DFT results

LaO7ScSi2 (space group #5) | MACE-MPA-0 (machine-learned potential) | mean atomic volume: 13.1 A^3/atom